Simulation summary

H-decorated O vacancy near the interface of amorphous ZrO2 on amorphous SiO2, 1.2 Å into the amorphous ZrO2 from interface 1; HSE (remark: one site in one model; the passivant doesn't stay bonded at the defect; this method missed its lab check); isotropic part of the 91Zr hyperfine tensor at the atom with the largest spin, charge state +2: 39.7 MHz